[PBEsol] ZrWCoSi2 [I-4m2], niobium at the tungsten position (NbW), site fraction 1/5: lattice parameter along the a axis = 3.743 angstrom, lattice parameter c = 10.74 angstrom, average of the 8 shortest interatomic distances from the doping site = 2.561 angstrom, ΔV_atom/V_atom = 0.842 %
[HISS] BaPdInSn2 [I4mm], (100) surface, 7.3 Å film (remark: doubtful: it includes the strain energy of another functional's geometry): surface energy = 0.70 J/m²
[r2SCAN] Pd7Al3 [C2/m]: density of electronic states g(E) within roughly 0.2 eV on either side of the Fermi level = 0.286 states/eV per atom
[r2SCAN+SOC] Mg2ScAu4Al [R-3m], neutral aluminum vacancy defect (VAl), simulation box of 32 atoms: density of electronic states g(E) within roughly 0.4 eV on either side of the Fermi level = 0.387 states/eV per atom
[DD-r2SCANH] ZrSn3S5Se3 [P3m1], neutral sulfur vacancy defect (VS) (site 4 of 5), simulation box of 36 atoms: calculated maximum gap around the Fermi energy = 1.582 eV, calculated ε(lowest unoccupied) − ε(highest occupied) = 1.582 eV
[r2SCAN] IrCo3Ag3Cu [P-4m2], rhodium at the iridium position (RhIr), site fraction 1/4: density of electronic states g(E) within roughly 0.4 eV on either side of the Fermi level = 0.691 states/eV per atom, spin polarization near the Fermi level = -61.84 %, net spin magnetisation per cell = 27.39 μ_B, maximum site-projected spin moment = 2.089 μ_B
[r2SCAN] potassium pentavanadate [P31m], nitrogen at the oxygen position (N_O) (site 1 of 4), site fraction 1/28: net spin magnetisation per cell = 1 μ_B, maximum site-projected spin moment = 0.664 μ_B
[HLE17] Sc4ZnS2 [Cmcm], neutral Zn vacancy, 28-atom cell: density of electronic states g(E) within roughly 0.4 eV on either side of the Fermi level = 0.903 states/eV per atom
[PBEsol] K2AgAuS2 [C2/m] (remark: without LO-TO splitting): highest Γ-point phonon frequency = 336 cm⁻¹
[PBEsol] Ca3MnN3 [Cmcm], carbon at the nitrogen position (CN) (5-fold site), site fraction 1/12: net spin magnetisation per cell = 0.997 μ_B, maximum site-projected spin moment = 1.362 μ_B
[HSE06] Ca2Mg3Au2Ga (0 1 0) [Cm], 10.9 Å thick film (remark: doubtful: it includes the strain energy of another functional's geometry): surface energy = 0.90 J/m²
[r2SCAN] Pb8STe7 [P-1], Sb substituting for Pb (site 2 of 4), 1 in 16 (remark: doubtful: the cells may differ in a second way, such as a distortion that only some of them made, so their differences needn't come from the stated change): lattice parameter along the a axis = 4.567 angstrom, b lattice parameter = 7.901 angstrom, lattice parameter c = 15.79 angstrom, average of the 6 shortest interatomic distances from the doping site = 3.151 angstrom, ΔV_atom/V_atom = -0.189 %